With r²SCAN on r²SCAN+rVV10 geometries, we obtain for intact adsorbed HCHO on pristine CoSi2(111) terminated by a complete Si–Co–Si triple layer (adsorbed at a surface density of 0.91 × 10¹⁴ per cm²) a work function with the adsorbate of 4.89 eV.
With r²SCAN on r²SCAN+rVV10 geometries, we obtain for intact adsorbed Ti(NMe2)4 on Ru(0001) surface with a 1/4 ML p(2×2) oxygen adlayer in hcp hollow sites (adsorbed at a surface density of 0.99 × 10¹⁴ per cm²) a work function with the adsorbate of 3.21 eV.
Calculations on intact adsorbed tricarbonyl(1,3-cyclohexadiene)ruthenium on clean TiN(100) (adsorbed at a surface density of 0.86 × 10¹⁴ per cm²) with r²SCAN on r²SCAN+rVV10 geometries yield a work function with the adsorbate of 3.05 eV.
With r²SCAN on r²SCAN+rVV10 geometries, we obtain for reacted Br2 (split into 2 × Br (on Ir)) on bare Ir(111) surface (adsorbed at a surface density of 0.98 × 10¹⁴ per cm²) (remark: other products may be lower) a work function with the adsorbate of 4.96 eV.
With r²SCAN on r²SCAN+rVV10 geometries, we obtain for intact adsorbed Si(OEt)4 on clean RuAl(110) (adsorbed at a surface density of 1.00 × 10¹⁴ per cm²) (remark: at best metastable, as a reacted form is lower) a work function with the adsorbate of 3.56 eV.
Calculations on intact adsorbed tricarbonyl(2,3-dimethylbutadiene)ruthenium on bare Mo(110) surface (adsorbed at a surface density of 0.89 × 10¹⁴ per cm²) with r²SCAN on r²SCAN+rVV10 geometries (remark: at best metastable, as a reacted form is lower) yield a work function with the adsorbate of 3.95 eV.
Calculations on reacted H2Se (split into Se (on Al and Ni) and 2 × H (on Ni)) on clean NiAl(110) (adsorbed at a surface density of 1.08 × 10¹⁴ per cm²) with r²SCAN on r²SCAN+rVV10 geometries (remark: other products may be lower) yield a work function with the adsorbate of 4.75 eV.
With r²SCAN on r²SCAN+rVV10 geometries, we obtain for reacted Cr(CO)6 (split into C5CrO5 (on Cu) and CO (on Cu)) on bare Cu(111) surface (adsorbed at a surface density of 1.14 × 10¹⁴ per cm²) (remark: other products may be lower) a work function with the adsorbate of 5.32 eV.